First-principles data

crystal; symmetry; case; functional; remark; result
amorphous Al2O3 between W(110) electrodes with 6.2 more O per nm²; -; "O atom (bonded to 2 Al at 1.79 to 1.93 Å and 2 W at 2.25 to 2.27 Å; 1.9 Å into the amorphous Al2O3 from the electrode's outer plane) in a stack"; LAK ΔSCF on r2SCAN geometries; "atoms' shifts narrowly missed their lab check; one small model of the interface; the stack has a lower, rebuilt form; the shift's zero is unsure by a few tenths of an eV"; O 1s binding energy shift relative to the average in amorphous Al2O3 at 3 to 5.5 Å from the metal -1.02 eV
amorphous ternary oxide containing indium and gallium in a mole ratio of 1 to 1; -; "O atom (neighbours Ga at 1.87 Å (which has 4 O), In at 2.10 Å (6 O), In at 2.11 Å (6 O); H at 2.11 Å; 2.11 Å from the defect) at interstitial H (charge 0; as H on metal; nearest metals Ga at 1.9 Å, Ga at 2.5 Å, In at 2.7 Å, Ga at 2.7 Å and In at 2.7 Å)"; LAK on r2SCAN geometries; "a learned potential made the glass; this form is never the stable one in HSE06"; "oxygen-17 isotropic hyperfine coupling (HFC) -46.0 MHz; ¹⁷O HFC tensor principal value of least magnitude -16.0 MHz; principal value of A(¹⁷O) with the second-largest magnitude -17.0 MHz; largest-magnitude principal value of the ¹⁷O hyperfine tensor -106 MHz"
bare (110) face of RuAl; -; C atom (bonded to 3 C, and to Ru of the surface) of intact adsorbed Pt(MeCp)Me3, coverage 1.00 per nm²; PBEsol ΔSCF on r2SCAN+rVV10 geometries; "not checked against measurements; partly dissociated, with a bond stretched by over 18%; at best metastable, as a reacted form is lower"; core-level C 1s binding-energy shift (relative to C bonded to 3 C and Pt in gaseous Pt(MeCp)Me3, after adding the adsorbate-free surface's work function) -1.52 eV
4H-SiC; P63mc; B on Si's site next to F on C's site, 4H polytype, charge 0, Cs symmetry, local vibrational mode: the highest of 2, mostly of atoms other than the defect's B and F, in a phonon gap; PBEsol at r2SCAN's lattice; its lab check passed, but had no case like this; ω_harm 708 cm⁻¹
amorphous oxide with a metal composition of In:Ga:Zn = 2:1:1; -; "H atom (of a hydroxyl; nearest O at 0.974 and 2.52 Å; its O has Ga at 1.93 Å (which has 4 O), Zn at 2.01 Å (5 O), In at 2.30 Å (6 O)) at interstitial H (charge -1; as a hydroxyl; nearest metals Ga at 2.3 Å, Zn at 2.5 Å, In at 2.7 Å, In at 2.8 Å and Zn at 2.8 Å)"; HSE06 on r2SCAN geometries; "such values missed their lab check, which had only other elements; a learned potential made the glass; it may ionize in a larger cell; metals trap two of the electrons, and in HSE06 such forms are almost never as stable as charge +1; includes a lasting rearrangement of the glass"; "²H quadrupole coupling C_Q (eQV_zz/h) 0.278 MHz; quadrupolar asymmetry parameter ηQ 0.04"
La_Zr–V_O pair at the 180° (100) DW in polar o-phase ZrO2 (Pca2_1); -; with the tetragonal pattern reversed and the polar layers in register, charge +1, defect at (0, 0, 0) and (0.25, -0.25, -0.25) of the non-polar parent's cell, 3-fold O site, one defect per 51 Å² of wall; HSE06 on r2SCAN+rVV10 geometries; "not checked against measurements; uncorrected for its images' field, which can attract the wall"; unsigned energy difference of the defect between the two domains 0.084 eV
pyridine-loss channel leading to AlCl3⁻ in gas-phase DEA to AlCl3·py; -; py: pyridine; r2SCAN-D4//ωB97X-D3(BJ); not checked against measurements; thermodynamic threshold energy at 0 K 0.30 eV
Si (Fd-3m) doped with 1.56 at.% substitutional Sb (7.7×10²⁰ cm⁻³); -; periodic array of neutral dopants, at the undoped r2SCAN lattice; DFT-r2SCAN; not checked against measurements; computed strain-only band gap change ΔEg on doping 0.013 eV